Calculated properties

Crystal; System; Method; Remark; Overall ΔE per removed atom [eV]
α-AlF3(01-12) at the pentacoordinated surface site; reaction Al* + 3 F* + 2 CH3SH(g) → Al vacancy + AlF(SCH3)2(g) + 2 HF(g) at a top Al atom (originally bonded to 5 F), 1.92 nm² cell; HSE06-D3(BJ)//r2SCAN+rVV10; r2SCAN+rVV10 missed its lab check on which materials etch; 6.53
amorphous HfO2 (6.7 F nm⁻²); reaction Hf* + 4 F* + 2 CH4(g) → Hf vacancy + HfF2(CH3)2(g) + 2 HF(g) at a top Hf atom (originally bonded to 5 F and 1 O), 1.19 nm² cell; rev-vdW-DF2//r2SCAN+rVV10; "r2SCAN+rVV10 missed its lab check on which materials etch; one patch of a glass that a learned potential made; the surface is metastable, as it has a lower form"; 7.98